GGA-PBEsol gives Ni3In5Sn3Sb (No. 38) a density of 7.770 g/cm³, a mean distance to the nearest neighbour of 2.660 Å, a lattice constant a of 4.438 Å, a lattice constant b of 8.988 Å, a lattice constant c of 13.16 Å and a mean distance from the Ni site to its 8 nearest neighbours of 2.698 Å.
GGA-PBEsol predicts that Pb5C4Ge (No. 160) (at a pressure of 5 GPa) has a density of 9.825 g/cm³, a mean distance to the nearest neighbour of 2.294 Å and a mean distance from the Pb site to its first shell of neighbours of 2.273 Å.
GGA-PBE gives Rb2SnI6 (No. 225) ((001)-plane biaxial strain: -1.2%) a density of 4.208 g/cm³, a mean distance to the nearest neighbour of 3.179 Å, a shortest distance from I to its first shell of neighbours of 2.897 Å, a longest distance from I to its first shell of neighbours of 2.911 Å and a strain normal to the (001) plane of 1.395 %.
DFT-LDA predicts that zinc blende ZnS (No. 216) ((001)-plane biaxial strain: +2%) has a density of 4.273 g/cm³, a mean distance to the nearest neighbour of 2.309 Å, a shortest distance from S to its first shell of neighbours of 2.309 Å, a longest distance from S to its first shell of neighbours of 2.309 Å and a strain normal to the (001) plane of -2.474 %. Experimentally, unstrained ZnS (sphalerite, F-43m) has a density of 4.088 g/cm³ (at STP).
r²SCAN gives SiGe (No. 25) a density of 3.917 g/cm³, a mean distance to the nearest neighbour of 2.388 Å, a lattice constant a of 3.924 Å, a lattice constant b of 7.846 Å, a lattice constant c of 5.547 Å and a mean distance from the Ge site to its 4 nearest neighbours of 2.421 Å.
GGA-PBEsol predicts that BiScO3 (No. 156) has a density of 7.636 g/cm³, a mean distance to the nearest neighbour of 2.212 Å, a lattice constant a of 3.565 Å and a mean distance from the Bi site to its 6 nearest neighbours of 2.400 Å.
GGA-PBE gives Na2Te (No. 194) a density of 3.383 g/cm³, a mean distance to the nearest neighbour of 3.186 Å, a lattice constant a of 5.233 Å, a lattice constant c of 7.186 Å and a mean distance from the Te site to its 3 nearest neighbours of 3.021 Å. Experiment gives Na2Te (Fm-3m) a density of 2.9 g/cm³.
GGA-PBE gives CoAgAl (No. 156) a density of 7.386 g/cm³, a mean distance to the nearest neighbour of 2.548 Å, a lattice constant a of 2.806 Å, a lattice constant c of 6.391 Å and a mean distance from the Ag site to its 12 nearest neighbours of 2.804 Å.
GGA-PBEsol predicts that Ba3NP (No. 221) has a density of 4.918 g/cm³, a mean distance to the nearest neighbour of 2.904 Å, a lattice constant a of 5.364 Å and a mean distance from the Ba site to its 2 nearest neighbours of 2.682 Å.
r²SCAN predicts that ZnRh2O4 spinel has a density of 7.166 g/cm³, a mean distance to the nearest neighbour of 2.011 Å, a lattice constant a of 8.533 Å and a mean distance from the Zn site to its 4 nearest neighbours of 1.994 Å. When ZnRh2O4 (Fd-3m) is measured, a = 8.54 Å (spinel).
GGA-PBE gives Al2PAs (No. 156) a density of 2.995 g/cm³, a mean distance to the nearest neighbour of 2.412 Å, a lattice constant a of 3.964 Å, a lattice constant c of 6.513 Å and a mean distance from the Al site to its 4 nearest neighbours of 2.433 Å.
r²SCAN gives HfSnS4 (C2/c) a density of 4.803 g/cm³, a mean distance to the nearest neighbour of 2.466 Å, a lattice constant a of 10.06 Å, a lattice constant b of 10.09 Å, a lattice constant c of 12.58 Å and a β of the conventional cell of 112.9 °.